Computed values

r2SCAN meta-GGA run on tetragonal MnPd4Au4 [I4/mmm] finished: Mn spin moment magnitude (with SOC) = 4.28 μ_B, total spin magnetic moment with spin-orbit coupling = 4.91 μB per formula unit